First-principles data

h-BN [P63/mmc], interstitial C | r2SCAN+rVV10 with HSE06 band edges (remark: a lower state may be missing; an unsure finite-size correction; the host's gap may be too narrow) | (2+/+) level relative to the valence band maximum 1.46 eV | (2+/+) level's depth below the conduction band minimum 4.06 eV
tetragonal perovskite lead titanate, interstitial chromium (Crᵢ) | DD-RSH-CAM (remark: a lower state may be missing; less sure for a partly filled d or f shell; this method missed its lab check) | (3+/2+) level relative to the valence band maximum 1.08 eV | (3+/2+) level's depth below the conduction band minimum 2.80 eV | (2+/+) level relative to the valence band maximum 2.92 eV | (2+/+) level's depth below the conduction band minimum 0.96 eV
wurtzite gallium nitride [P6₃mc, #186], substitutional antimony on the gallium site (SbGa), total spin moment of 1 μB in the +1 charge state and 0 μB in the 0 charge state | DD-r2SCAN | (+/0) level relative to the valence band maximum 2.99 eV | (+/0) level's depth below the conduction band minimum 0.70 eV
zinc-blende gallium arsenide [F4̄3m, #216], substitutional platinum on the gallium site (PtGa), total spin moment of 1 μB in the 0 charge state and 0 μB in the -1 charge state | HISS (remark: the spin is unsure; this method missed its lab check) | (0/−) level relative to the valence band maximum 0.81 eV | (0/−) level's depth below the conduction band minimum 0.91 eV
4H-silicon carbide [P6₃mc, #186], substitutional beryllium on the carbon site (BeC), site 2a, first coordination shell 4 × Si, average site–Si distance 1.89 Å | r2SCAN with HSE06 band edges (remark: the host's gap may be too narrow) | (+/0) level relative to the valence band maximum 1.23 eV | (+/0) level's depth below the conduction band minimum 1.91 eV | (0/−) level relative to the valence band maximum 1.81 eV | (0/−) level's depth below the conduction band minimum 1.33 eV | (−/2−) level relative to the valence band maximum 2.41 eV | (−/2−) level's depth below the conduction band minimum 0.73 eV [experiment: SiC (6H, P63mc): defect level above the valence band 0.6 eV (for Be, acceptor, one of several levels listed); SiC (phase not stated): defect level above the valence band 0.42 eV (for Be, acceptor, simplified-model analysis, Hall measurements), defect level above the valence band 0.42 eV (for Be, Hall mobility, acceptor, one of two levels of double acceptor, simplified analysis, Hall measurements)]
bixbyite indium oxide [Ia3̄, #206], substitutional phosphorus on the oxygen site (PO) | HSE06 (remark: the host's gap may be too narrow; not checked against measurements) | (3+/+) level relative to the valence band maximum 2.15 eV | (3+/+) level's depth below the conduction band minimum 0.45 eV
Ge₄Se₃S [P1̄, #2], substitutional aluminum on the germanium site (AlGe), ordered alloy, host site 2i (neighbors: 1 × S, 2 × Se, ⟨d⟩ = 2.53 Å) | G0W0 from r2SCAN + r2SCAN+rVV10 relaxation energies (remark: a charge may not be stable; not converged with the cell's size; not checked against measurements) | (+/0) level relative to the valence band maximum 0.75 eV | (0/−) level relative to the valence band maximum 0.86 eV
GeSi₃ [P4̄m2, #115], substitutional niobium on the silicon site (NbSi), chemically ordered alloy, 2g lattice site, coordination shell of 2 Si and 2 Ge with mean radius 2.38 Å | DD-RSH-CAM (remark: less sure for a partly filled d or f shell; a charge may not be stable; this method missed its lab check) | (+/0) level relative to the valence band maximum 0.41 eV | (+/0) level's depth below the conduction band minimum 0.48 eV | (0/−) level relative to the valence band maximum 0.56 eV | (0/−) level's depth below the conduction band minimum 0.34 eV